Simulation summary

1. AuTl$_2$ in I4/mcm, tetragonal, neutral point defect C$_{\mathrm{i}}$, 24-atom supercell: PBEsol density of states within about 0.4 eV of the Fermi energy 0.395 states/eV per atom
2. Pd2GeSi in P21/m: PBE density of states within about 0.2 eV of the Fermi energy 0.282 states/eV per atom
3. Mg$_3$CdH$_5$F$_3$ in Amm2, orthorhombic: HSE06@PBE calculated bandgap energy 3.9 eV
4. wurtzite aluminium nitride(11$\bar{2}$0) slab in P6$_3$mc, hexagonal, d$_{slab}$ = 7.8 Å: r²SCAN+D4 electron affinity 2.5 eV; vs experiment: AlN (wurtzite, P63mc): electron affinity 1.9 eV (298 K)
5. ordered Sb$_2$S$_{1.5}$Te$_{1.5}$ in Cm, monoclinic, nanosheet, thickness of 3 layers: MACE-MPA-0+D3(BJ) (machine-learned potential) energy of cleavage 0.4 J/m²
6. ordered WS$_{0.5}$Se$_{1.5}$ in P3m1, trigonal, neutral point defect Se$_{\mathrm{S}}$, relative to the pure elements, supercell of 24 atoms: PBE (remark: doubtful: it includes the strain energy of another functional's geometry) E$_{form}$ 0.5 eV
7. SnSi$_5$ in Imm2, orthorhombic: HSE06@PBE calculated bandgap energy 0.9 eV
8. CuSn3O4 in I4mm, sheet, 1 layer: rev-vdW-DF2 energy of cleavage 0.3 J/m²
9. GeSi$_3$C$_3$Sn(11$\bar{2}$0) slab in P3m1, trigonal, d$_{slab}$ = 5.0 Å: PBEsol calculated bandgap energy 0.0 eV
10. HfPtSe$_2$Te$_2$ in P3m1, trigonal, neutral point defect Te$_{\mathrm{i}}$, 24-atom supercell: rVV10 density of states within about 0.4 eV of the Fermi energy 0.376 states/eV per atom
11. γ-copper monobromide in F$\bar{4}$3m, cubic: MACE-MPA-0 (machine-learned potential) formation energy per atom -0.4 eV/atom; vs experiment: formation enthalpy -104.6 kJ/mol (298 K)
12. WMo2Ge4Si2 in C2/m, (001) surface, 12.5 Å film: PBEsol calculated bandgap energy 0.0 eV
13. B1 titanium(IV) carbide: GFN1-xTB (tight binding) Hill shear modulus 140.6 GPa, modulus of elasticity (Hill average) 359.9 GPa, C$_{11}$ 463.5 GPa, C$_{12}$ 177.6 GPa, C$_{44}$ 139.0 GPa, Poisson's ratio (Hill) 0.280; vs experiment: shear modulus 186 GPa (single crystal, 298 K, carbon-deficient, C/Ti 0.91), Young's modulus 462 GPa (298 K, average value), C11 513 GPa (single crystal, 298 K), C12 113 GPa (NaCl structure), C44 178 GPa (halite, single crystal), Poisson's ratio 0.19 (ceramic, 298 K, hot-pressed, pulse echo overlap)
14. Co$_3$Ni$_2$Si$_{10}$ in R$\bar{3}$m, rhombohedral, point defect Au$_{\mathrm{Ni}}$, with 16.7% gold: r²SCAN+rVV10 density of states within about 0.4 eV of the Fermi energy 0.203 states/eV per atom
15. LaTaO4 in I-4m2, (100) surface, 6.0 Å film: PBE ionization potential 5.0 eV
16. CaZrNP(11$\bar{2}$0) slab in R3m, rhombohedral, d$_{slab}$ = 3.5 Å: BLYP ionization potential 3.8 eV